Simulation summary

compound  symmetry  functional  ΔH_f [eV/atom]
Mn6Ni16Si7  Fm-3m  r²SCAN  -0.5